We ran ωB97M-V/C-PCM//B3LYP-D4 on the cleavage of the Si–Br bond in Si(SiH₃)₃–Br (a cluster model of halogen-etched silicon) by HF in aqueous solution (extra explicit waters: 4, etchant: 1 M, mechanism: associative) (remark: this method missed its lab check; no saddle was found, so a constrained structure stands in for it) and found that its ΔG‡(TS2) with respect to the separated reactants for Si–Br bond scission at 25 °C is 1.9 kJ mol⁻¹.

When the oxidation of the Ge–Si bond in the SiGe cluster model Ge(SiH₃)(OH)F-SiH₃ by H₂O₂ in aqueous solution (stepwise oxidative pathway, 1 M etchant, 3 added explicit waters) is calculated with r2SCAN-D4/SMD//B3LYP-D4 (remark: this method missed its lab check; in ωB97M-V/SMD it lies below a neighboring minimum, so is no barrier from that side), the Gibbs energy change from the separated reactants to transition state 2 (Ge–Si bond scission accompanied by 2 hydrogen transfers) at 25 °C is 48.2 kJ mol⁻¹.

We ran LC-ωPBE-D3(BJ)/SMD//B3LYP-D4 on F⁻-mediated splitting of SiH₂(GeH₃)-GeH₃ (SiGe model cluster) at its Si–Ge bond under aqueous conditions (extra explicit waters: 6, etchant: 1 M, mechanism: associative) (remark: this method missed its lab check; no saddle was found, so a constrained structure stands in for it) and found that its ΔG‡(TS2) with respect to the separated reactants for Si–Ge bond scission at 25 °C is 92.0 kJ mol⁻¹ and its Gibbs energy ΔG of transition state 3 (silicon–oxygen bond formation) at 25 °C with respect to the reactants at infinite separation is 93.4 kJ mol⁻¹.

When HCl attack on a Sn(OH)-OSnOH cluster representing SnO with Sn–O bond rupture in aqueous medium (pathway with the new ligand coordinating to the metal first, 3 additional explicit waters, preformed etchant complex at 1 mol/L) is calculated with ωB97M-V/SMD//B3LYP-D4 (remark: this method missed its lab check; no saddle was found, so a constrained structure stands in for it; includes the metal's uptake of water; the metal may hold too few waters; forms with a further bridge, which can be much lower, were left out), the ΔG‡(TS2) with respect to the separated reactants for Sn–O bond scission at 25 °C is -105.9 kJ mol⁻¹.